{"compound": "monoclinic Rb2InHCl6", "space_group": "Cm", "method": "r²SCAN with spin–orbit coupling", "hole-band spin splitting [meV]": 0.00, "spin-splitting energy ΔE (CB) [meV]": 0.00}
{"compound": "HgAl4O7", "space_group": "C2/c", "method": "r²SCAN with spin–orbit coupling", "hole-band spin splitting [meV]": 0.00, "spin-splitting coefficient αVB [eV Å]": 0.00, "spin-splitting energy ΔE (CB) [meV]": 0.00, "conduction-band spin-splitting coefficient α [eV Å]": 0.00}
{"compound": "monoclinic KP2HS6", "space_group": "C2/c", "method": "r²SCAN with spin–orbit coupling", "hole-band spin splitting [meV]": 0.00, "spin-splitting coefficient αVB [eV Å]": 0.00, "spin-splitting energy ΔE (CB) [meV]": 0.00, "conduction-band spin-splitting coefficient α [eV Å]": 0.00}
{"compound": "monoclinic K2Cd3Br8", "space_group": "C2/m", "method": "r²SCAN with spin–orbit coupling", "hole-band spin splitting [meV]": 0.00, "spin-splitting coefficient αVB [eV Å]": 0.00, "spin-splitting energy ΔE (CB) [meV]": 0.00, "conduction-band spin-splitting coefficient α [eV Å]": 0.00}
{"compound": "hexagonal Ga4TeSe3", "space_group": "P63mc", "method": "r²SCAN with spin–orbit coupling", "hole-band spin splitting [meV]": 0.00, "spin-splitting energy ΔE (CB) [meV]": 0.00, "conduction-band spin-splitting coefficient α [eV Å]": 0.07}
{"compound": "monoclinic RbKV2O6", "space_group": "C2/c", "method": "r²SCAN with spin–orbit coupling", "hole-band spin splitting [meV]": 0.00, "spin-splitting coefficient αVB [eV Å]": 0.00, "spin-splitting energy ΔE (CB) [meV]": 0.00, "conduction-band spin-splitting coefficient α [eV Å]": 0.00}
{"compound": "SnGeSiO6", "space_group": "P312", "method": "r²SCAN with spin–orbit coupling", "hole-band spin splitting [meV]": 0.00, "spin-splitting energy ΔE (CB) [meV]": 0.00}
{"compound": "monoclinic Zn2VO3(PO4)", "space_group": "Cm", "method": "r²SCAN with spin–orbit coupling", "hole-band spin splitting [meV]": 0.00, "spin-splitting energy ΔE (CB) [meV]": 0.00}
{"compound": "GeBr2F10", "space_group": "P21/c", "method": "r²SCAN with spin–orbit coupling", "hole-band spin splitting [meV]": 0.00, "spin-splitting coefficient αVB [eV Å]": 0.00, "spin-splitting energy ΔE (CB) [meV]": 0.00, "conduction-band spin-splitting coefficient α [eV Å]": 0.00}
{"compound": "monoclinic RbCd3Br7", "space_group": "C2/m", "method": "r²SCAN with spin–orbit coupling", "hole-band spin splitting [meV]": 0.00, "spin-splitting coefficient αVB [eV Å]": 0.00, "spin-splitting energy ΔE (CB) [meV]": 0.00, "conduction-band spin-splitting coefficient α [eV Å]": 0.00}
{"compound": "TaS4", "space_group": "C2/c", "method": "r²SCAN with spin–orbit coupling", "hole-band spin splitting [meV]": 0.00, "spin-splitting coefficient αVB [eV Å]": 0.00, "spin-splitting energy ΔE (CB) [meV]": 0.00, "conduction-band spin-splitting coefficient α [eV Å]": 0.00}
{"compound": "orthorhombic Rb2PtSe2", "space_group": "Immm", "method": "r²SCAN with spin–orbit coupling", "hole-band spin splitting [meV]": 0.00, "spin-splitting coefficient αVB [eV Å]": 0.00, "spin-splitting energy ΔE (CB) [meV]": 0.00, "conduction-band spin-splitting coefficient α [eV Å]": 0.00}
{"compound": "triclinic Na(H2SO4)3(HSO4)", "space_group": "P1", "method": "r²SCAN with spin–orbit coupling", "hole-band spin splitting [meV]": 1, "spin-splitting energy ΔE (CB) [meV]": 0.00}
{"compound": "C17H17ClN2O", "space_group": "P-1", "method": "r²SCAN with spin–orbit coupling", "hole-band spin splitting [meV]": 0.00, "spin-splitting coefficient αVB [eV Å]": 0.00, "spin-splitting energy ΔE (CB) [meV]": 0.00, "conduction-band spin-splitting coefficient α [eV Å]": 0.00}
{"compound": "monoclinic SrF4", "space_group": "C2/m", "method": "r²SCAN with spin–orbit coupling", "hole-band spin splitting [meV]": 0.00, "spin-splitting coefficient αVB [eV Å]": 0.00, "spin-splitting energy ΔE (CB) [meV]": 0.00, "conduction-band spin-splitting coefficient α [eV Å]": 0.00}
{"compound": "monoclinic Sb3AsS6", "space_group": "P21/m", "method": "r²SCAN with spin–orbit coupling", "hole-band spin splitting [meV]": 0.00, "spin-splitting coefficient αVB [eV Å]": 0.00, "spin-splitting energy ΔE (CB) [meV]": 0.00, "conduction-band spin-splitting coefficient α [eV Å]": 0.00}
{"compound": "trigonal K2Ca2Ge2O7", "space_group": "P-31m", "method": "r²SCAN with spin–orbit coupling", "hole-band spin splitting [meV]": 0.00, "spin-splitting coefficient αVB [eV Å]": 0.00, "spin-splitting energy ΔE (CB) [meV]": 0.00, "conduction-band spin-splitting coefficient α [eV Å]": 0.00}
{"compound": "Mg2P2Se6", "space_group": "R-3", "method": "r²SCAN with spin–orbit coupling", "hole-band spin splitting [meV]": 0.00, "spin-splitting coefficient αVB [eV Å]": 0.00, "spin-splitting energy ΔE (CB) [meV]": 0.00, "conduction-band spin-splitting coefficient α [eV Å]": 0.00}
{"compound": "triclinic C2H7K2NO13V2", "space_group": "P-1", "method": "r²SCAN with spin–orbit coupling", "hole-band spin splitting [meV]": 0.00, "spin-splitting coefficient αVB [eV Å]": 0.00, "spin-splitting energy ΔE (CB) [meV]": 0.00, "conduction-band spin-splitting coefficient α [eV Å]": 0.00}
{"compound": "rhombohedral Cs3Tl3CdCl8", "space_group": "R-3m", "method": "r²SCAN with spin–orbit coupling", "hole-band spin splitting [meV]": 0.00, "spin-splitting coefficient αVB [eV Å]": 0.00, "spin-splitting energy ΔE (CB) [meV]": 0.00, "conduction-band spin-splitting coefficient α [eV Å]": 0.00}
{"compound": "Na3YIn2O6", "space_group": "C2/m", "method": "r²SCAN with spin–orbit coupling", "hole-band spin splitting [meV]": 0.00, "spin-splitting coefficient αVB [eV Å]": 0.00, "spin-splitting energy ΔE (CB) [meV]": 0.00, "conduction-band spin-splitting coefficient α [eV Å]": 0.00}
{"compound": "tetragonal Tl2CdSnS4", "space_group": "I-42m", "method": "r²SCAN with spin–orbit coupling", "hole-band spin splitting [meV]": 0.00, "spin-splitting energy ΔE (CB) [meV]": 0.00, "conduction-band spin-splitting coefficient α [eV Å]": 0.07}
{"compound": "collinsite (Ca2Mg(PO4)2·2H2O)", "method": "r²SCAN with spin–orbit coupling", "hole-band spin splitting [meV]": 0.00, "spin-splitting coefficient αVB [eV Å]": 0.00, "spin-splitting energy ΔE (CB) [meV]": 0.00, "conduction-band spin-splitting coefficient α [eV Å]": 0.00}
{"compound": "tetragonal Ba2AtBrF2", "space_group": "P4mm", "method": "r²SCAN with spin–orbit coupling", "hole-band spin splitting [meV]": 0.00, "spin-splitting energy ΔE (CB) [meV]": 0.00}